Calculated properties

formula	space group	system	theory	remark	result	experiment
Mg2SnGeO6	#146	neutral Mg vacancy (site 1 of 2), supercell of 40 atoms	DFT (PBEsol)	-	mean outward shift of the defect site's first shell of neighbours 0.141 Å; largest shift of a host atom 0.269 Å	-
NbV2SnO8	Immm	-	r2SCAN+rVV10	doubtful: it includes the strain energy of another functional's geometry	energy of mixing from VSnO4 and NbVO4 in the Cmmm structure 14.48 meV/atom	-
Ag3SbSe3	#161	-	DFT (PBE)	-	hole mass (harmonic mean over directions) 0.414 m_e	-
Al4BiAs2Sb	#160	(11-20) facet, film 6.4 angstroms in thickness	DFT (PBE)	-	surface energy 0.53 J/m2	-
Al2GaBNP3	#38	neutral interstitial O atom, supercell of 32 atoms	DFT (PBEsol)	-	largest shift of a host atom 0.679 Å	-
Pb7S6Se	R-3m	-	DFT-LDA	-	formation energy -0.60 eV/atom	-
Al2GaP3	Cmc21	-	DFT (PBE)	-	mean electronic relative permittivity 8.870; long-wavelength refractive index (mean over directions) 2.978	-
Cu3TeS3Cl	#160	-	DFT (PBE)	-	formation energy -0.24 eV/atom	-
BaNbMnAs2	#119	(100) facet, film 8.0 angstroms in thickness	DFT (PBEsol)	-	largest spin moment on one atom 3.050 μB	-
Si2N2O	Cmc21	(110) surface, 18.8 Å film	DFT (PBEsol)	-	calculated band gap 3.77 eV	-
Nb2W2S4Te3Se	-	sheet	DFT (PBE)	doubtful	density of states within about 0.4 eV of the Fermi level 0.511 states/eV per atom	-
rock-salt PbSe	-	-	r2SCAN+rVV10	-	calculated widest gap near the Fermi level 0.522 eV; calculated gap between filled and empty levels 0.522 eV	band gap = 0.27 eV (halite)
InGaPAs	P3m1	-	DFT (PBE)	-	volume 25.1 Å³/atom	-
SiC4	#160	neutral C vacancy (site 7 of 8), 40-atom host supercell, Si-rich regime	PBE+D3	doubtful: it includes the strain energy of another functional's geometry	formation energy 2.10 eV	-
VGeSn	#43	-	rVV10	-	net magnetic moment 0.21 μB/atom	-
CaCu4Pt	#187	-	DFT (PBEsol)	-	calculated band gap 0.00 eV	-